## bare GaAs(111)B-(2×2), neutral B atom on Ga's site, 1.66 nm² cell
ωB97M-V//r2SCAN+rVV10 results
remark: r2SCAN+rVV10 missed its lab check
segregation energy from the sixth atomic layer to the second atomic layer, negative if favourable: -0.56 eV
segregation energy to the 4th atomic layer from the 6th (negative = energetically favored): 0.14 eV